compound	system	method	effective coordination number of N	average bond distance of N to its bonded neighbors [Å]
wurtzite AlN co-doped with Zn (16.7% of cation sites) and Si (16.7% of cation sites)	(0001) thin film under +1% biaxial strain, one quasirandom Al32Zn8Si8N48 supercell	r2SCAN+rVV10	3.7	1.875